Calculated properties

## C6H14N2Te10 (P-1, no. 2)
HSE06+D3(BJ) results
ΔH_f: 0.28 eV per atom